tetragonal PtNi₂Ge₃ (P4/mmm, tetragonal) by r²SCAN -> electronic density of states near the Fermi level (within about 0.2 eV) 0.449 states/eV per atom
TiNbCN (P21/m) by HISS -> electronic density of states near the Fermi level (within about 0.2 eV) 0.252 states/eV per atom
hexagonal LuIr (P6₃/mmc, hexagonal), uniaxial strain ε = -1.2% along [0001] by r²SCAN+D3(BJ)+SOC -> electronic density of states near the Fermi level (within about 0.2 eV) 0.733 states/eV per atom, mean magnitude of the group velocity on the Fermi surface 4.262 10⁵ m/s, energy relative to the unstrained structure 1.429 meV atom⁻¹, σ (uniaxial, tension positive) -1.630 GPa
NbTaW2Si2 (Fmm2), on the lattice of HfTaW2Si2 by r²SCAN -> electronic density of states near the Fermi level (within about 0.2 eV) 0.719 states/eV per atom
rhombohedral Co₃PtSi₄ (R3, rhombohedral), using the Co₃NiSi₄ cell parameters by r²SCAN -> electronic density of states near the Fermi level (within about 0.2 eV) 0.392 states/eV per atom
TaNbMo8 (Cmmm) by PBEsol -> electronic density of states near the Fermi level (within about 0.2 eV) 0.490 states/eV per atom
cubic ZrC, (110) biaxial strain, ε = +3% by PBEsol -> electronic density of states near the Fermi level (within about 0.2 eV) 0.156 states/eV per atom, mean magnitude of the group velocity on the Fermi surface 5.472 10⁵ m/s, energy relative to the unstrained structure 34.63 meV atom⁻¹, average in-plane stress (σxx + σyy)/2 (tensile > 0) 13.85 GPa
Hf3TaAl2C2 (P3m1) by r²SCAN -> electronic density of states near the Fermi level (within about 0.2 eV) 0.318 states/eV per atom
VNbMo4 (P-3m1) by PBEsol (remark: doubtful) -> electronic density of states near the Fermi level (within about 0.2 eV) 0.508 states/eV per atom
tetragonal BaInGa₃ (I4̄m2, tetragonal), (001) biaxial strain, ε = +3% by HSE06 -> electronic density of states near the Fermi level (within about 0.2 eV) 0.264 states/eV per atom, energy relative to the unstrained structure 10.85 meV atom⁻¹, average in-plane stress (σxx + σyy)/2 (tensile > 0) 2.393 GPa
Zr4N3 (Cmmm) by r²SCAN -> electronic density of states near the Fermi level (within about 0.2 eV) 0.374 states/eV per atom
cubic ZrAgZn₄ (F4̄3m, cubic) by vdW-DF-C09 -> electronic density of states near the Fermi level (within about 0.2 eV) 0.664 states/eV per atom
tetragonal BaCaMg (P4/nmm, tetragonal) by PBEsol -> electronic density of states near the Fermi level (within about 0.2 eV) 1.050 states/eV per atom, G_Hill 10.02 GPa, Young's modulus E in the Hill approximation 24.90 GPa, elastic tensor component C11 23.32 GPa, elastic tensor component C12 11.03 GPa, elastic tensor component C13 13.36 GPa
orthorhombic Ta₇Mo (Cmmm, orthorhombic) by TPSS -> electronic density of states near the Fermi level (within about 0.2 eV) 1.183 states/eV per atom
tetragonal BaAg₂Si₂ (I4/mmm, tetragonal), (110) biaxial strain, ε = -2% by r²SCAN -> electronic density of states near the Fermi level (within about 0.2 eV) 0.356 states/eV per atom, energy relative to the unstrained structure 7.155 meV atom⁻¹, average in-plane stress (σxx + σyy)/2 (tensile > 0) -2.700 GPa
tetragonal Sr₂Pt₂GaGe (P4mm, tetragonal) by PBEsol -> electronic density of states near the Fermi level (within about 0.2 eV) 0.687 states/eV per atom, G_Hill 18.33 GPa, Young's modulus E in the Hill approximation 48.46 GPa, elastic tensor component C11 92.65 GPa, elastic tensor component C12 9.66 GPa, elastic tensor component C13 35.31 GPa
cubic Nb₆InSn (Pm3̄, cubic), uniaxial strain ε = +2% along [001] by r²SCAN+rVV10 -> electronic density of states near the Fermi level (within about 0.2 eV) 1.310 states/eV per atom, energy relative to the unstrained structure 1.839 meV atom⁻¹, σ (uniaxial, tension positive) 2.335 GPa
NbH (Cccm) by LDA -> electronic density of states near the Fermi level (within about 0.2 eV) 0.279 states/eV per atom, mean magnitude of the group velocity on the Fermi surface 6.471 10⁵ m/s
AuCu2Zn (I-4m2) by LDA -> electronic density of states near the Fermi level (within about 0.2 eV) 0.277 states/eV per atom, mean magnitude of the group velocity on the Fermi surface 11.46 10⁵ m/s
hexagonal Zr₄C₂TeSe (P6̄m2, hexagonal) by N12 -> electronic density of states near the Fermi level (within about 0.2 eV) 0.215 states/eV per atom
tetragonal ZrTiCuIn (P4mm, tetragonal) by HSE06 -> electronic density of states near the Fermi level (within about 0.2 eV) 0.586 states/eV per atom
hexagonal Mg₆CuGa₂ (P6̄2m, hexagonal) by TPSS -> electronic density of states near the Fermi level (within about 0.2 eV) 0.386 states/eV per atom
orthorhombic YNi₄Ge (Cmmm, orthorhombic) by r²SCAN -> electronic density of states near the Fermi level (within about 0.2 eV) 0.632 states/eV per atom
trigonal Hf₃SSe₂Te₃ (P3m1, trigonal), (0001) biaxial strain, ε = -1.5% by r²SCAN+D3(BJ) -> electronic density of states near the Fermi level (within about 0.2 eV) 0.178 states/eV per atom, average in-plane stress (σxx + σyy)/2 (tensile > 0) -1.694 GPa